Calculated properties

compound  case  functional  remark  As 3d binding energy shift with respect to the pristine bulk [eV]
GaAs  (Sn_Ga–Zn_Ga) defect complex, charge 0, atom: As with 2 Ga at 2.44 Å, 1 Zn at 2.45 Å and 1 Sn at 2.58 Å, 2.5 Å from the defect  PBEsol ΔSCF on r2SCAN geometries  such values missed their lab check; one k-point can split like atoms by about 0.3 eV  -0.01